Within r²SCAN+SOC, Al3W2V (P4/mmm) (on the lattice of Ta3W2V) is found to have a net spin moment of 0.6 Bohr magnetons per atom.
Within r²SCAN+rVV10, FeTaO4 (I-4m2) (-3.6% biaxial strain in the (001) plane) is found to have a net spin moment of 0.0 Bohr magnetons per atom.
Within HSE03, Cu4WHf (#216) is found to have a net spin moment of 0.5 Bohr magnetons per atom.
Within r2SCAN, Ti4TaCo5 (P4/mmm) is found to have a net spin moment of 0.5 Bohr magnetons per atom.
AlNiCrTi (#216) (-1.2% uniaxial strain along [001]) was studied in AM05, where its net spin moment equals 0.3 Bohr magnetons per atom.
CuCl3 (#12) was studied in PBEsol+SOC (remark: not the ground state), where its net spin moment equals 0.5 Bohr magnetons per atom.
Within r²SCAN+rVV10, SnMnAg2S4 (#121) is found to have a net spin moment of 0.0 Bohr magnetons per atom.
Within PBEsol, NaCrTiS4 (Cm) (at 2.5 GPa) is found to have a net spin moment of 0.4 Bohr magnetons per atom.